[r2SCAN meta-GGA] tetragonal CaCo₂Si₃(103) surface (I4/mmm), NM calculation: surface energy = 1.6 J/m²